Computed values

AlYLaZn (F-43m) was studied in hybrid DFT (HSE06), where its mean atomic volume equals 25.5 Å3/atom.
Within SevenNet-0 (machine-learned potential), Li4OBr2 (I4/mmm) is found to have a mean atomic volume of 15.6 Å3/atom.